Task: estimate the r2SCAN result for Ca8CuSn2 (C2/m).
Answer: electric field gradient Vzz at Cu -0.69 ×10²¹ V/m², Cu quadrupolar asymmetry parameter ηQ 0.42, abs(CQ) for Cu 3.69 MHz, highest NQR transition frequency for Cu 1.90 MHz, electric field gradient Vzz at Sn 5.67 ×10²¹ V/m² and Sn quadrupolar asymmetry parameter ηQ 0.91

Task: estimate the r2SCAN result for CuPdSe4 (C2/m).
Answer: electric field gradient Vzz at Cu -2.06 ×10²¹ V/m², Cu quadrupolar asymmetry parameter ηQ 0.22, abs(CQ) for Cu 11.0 MHz and highest NQR transition frequency for Cu 5.53 MHz

Q: What does r2SCAN give for La12Fe6Sn (Im-3)?
A: The electric field gradient Vzz at La is -9.59 ×10²¹ V/m², the La quadrupolar asymmetry parameter ηQ is 0.68, the abs(CQ) for La is 47.8 MHz, the highest NQR transition frequency for La is 9.73 MHz, the electric field gradient Vzz at Fe is -2.98 ×10²¹ V/m² and the Fe quadrupolar asymmetry parameter ηQ is 0.61.

Q: What does r²SCAN+rVV10 give for BaSe2S (Cc)?
A: The electric field gradient Vzz at Ba is -7.59 ×10²¹ V/m², the Ba quadrupolar asymmetry parameter ηQ is 0.48, the abs(CQ) for Ba is 43.3 MHz, the highest NQR transition frequency for Ba is 22.5 MHz, the electric field gradient Vzz at S is -23.2 ×10²¹ V/m² and the S quadrupolar asymmetry parameter ηQ is 0.48.

Q: What does r2SCAN give for SrCu2Ga5 (Immm)?
A: The electric field gradient Vzz at Sr is 2.64 ×10²¹ V/m², the Sr quadrupolar asymmetry parameter ηQ is 0.42, the abs(CQ) for Sr is 19.5 MHz, the highest NQR transition frequency for Sr is 3.20 MHz, the electric field gradient Vzz at Cu is 1.03 ×10²¹ V/m² and the Cu quadrupolar asymmetry parameter ηQ is 0.32.

Task: estimate the r2SCAN result for Mg2Zr (C2/m).
Answer: electric field gradient Vzz at Zr -6.31 ×10²¹ V/m², Zr quadrupolar asymmetry parameter ηQ 0.51, abs(CQ) for Zr 26.9 MHz and highest NQR transition frequency for Zr 7.71 MHz

Task: estimate the r2SCAN result for TlBi2PuO8 (C2/m).
Answer: electric field gradient Vzz at Tl -77.2 ×10²¹ V/m², Tl quadrupolar asymmetry parameter ηQ 0.42, electric field gradient Vzz at Bi -29.7 ×10²¹ V/m², Bi quadrupolar asymmetry parameter ηQ 0.64, abs(CQ) for Bi 303 MHz and highest NQR transition frequency for Bi 48.8 MHz

Q: What does r2SCAN give for ZrIn3 (I4/mmm)?
A: The electric field gradient Vzz at Zr is -2.05 ×10²¹ V/m², the Zr quadrupolar asymmetry parameter ηQ is 0.00, the abs(CQ) for Zr is 8.72 MHz and the highest NQR transition frequency for Zr is 2.62 MHz.